Calculated properties

crystal; system; functional; remark; sum of the Bader charges of the atoms from the gas phase at the TS [e]; total Bader charge Q of the gas-derived atoms in the adsorbed-product structure [e]
amorphous SiO2 surface with 1.4 free OH/nm²; "etch step (*O)2SiF2 + HCl(g) → (*O)SiClF2 + *OH (HCl breaking the Si-O back bond; once the site has reacted with 1 HF), at the Si that starts bonded to F at 1.58, F at 1.58, O at 1.59 and O at 1.60 Å, whose 1.60 Å bond breaks, 1.45 nm² cell"; r2SCAN+rVV10; "one patch of a glass that a learned potential made; one site of one small amorphous model; the surface is metastable, as it has a lower form; charges from the smooth valence density"; -0.03; -0.08
β-Si3N4(0001) with surface group densities of 6.0 nm⁻² for OH and 6.0 nm⁻² for NH; etch step (*N)2(*NH)Si(OH) + H2O(g) → (*N)2Si(OH)2···*NH2 (H2O adding across the Si-N back bond (to *NH), with a neighbouring group of the surface as the proton's relay), 1.50 nm² cell; r2SCAN+rVV10; "the surface is metastable, as it has a lower form; charges from the smooth valence density"; -0.11; -0.15